{"formula": "the gas-phase reaction TiCl3(NCO) → TiCl3 + NCO", "xc": "a collision-limit estimate on ωB97M-V//PBE0-D3(BJ)", "remark": "not checked against measurements; unsure, as CCSD(T) disagrees", "log10 of the upper-bound first-order rate constant (s⁻¹) in the high-pressure limit at 200 °C": -21.3, "log10 of the upper-bound first-order rate constant (s⁻¹) in the high-pressure limit at 300 °C": -14.4, "log10 of the upper-bound first-order rate constant (s⁻¹) in the high-pressure limit at 400 °C": -9.5}
{"formula": "gas-phase reaction GeCl4(py) → GeCl4 + pyridine", "case": "py: pyridine", "xc": "CCSD(T)//PBE0-D3(BJ)", "remark": "not checked against measurements", "ΔH_diss(298 K) of the bond [kJ mol⁻¹]": 11.7}